Calculations on YSi3 [I4/mmm] with r²SCAN yield an atomic volume of 17.7 A^3/atom.
Calculations on Cs3Mo2O8H [C2/m] with r²SCAN yield an atomic volume of 20.6 A^3/atom.
With r²SCAN, we obtain for LiBiMgO4 [Imma] an atomic volume of 12.2 A^3/atom.
Calculations on VCo2Ir [P4/mmm] with r²SCAN yield an atomic volume of 12.0 A^3/atom.
With r²SCAN, we obtain for K3Ti2NbO8 [P-3m1] an atomic volume of 15.5 A^3/atom.
Calculations on Ca7Pt4Sn13 [P4/m] with r²SCAN yield an atomic volume of 25.4 A^3/atom.
Calculations on La4BiSb2P [P2/m] with r2SCAN+rVV10 yield an atomic volume of 33.4 A^3/atom.
Calculations on Hf3Ni2Ir [Cmmm] with r²SCAN yield an atomic volume of 16.4 A^3/atom.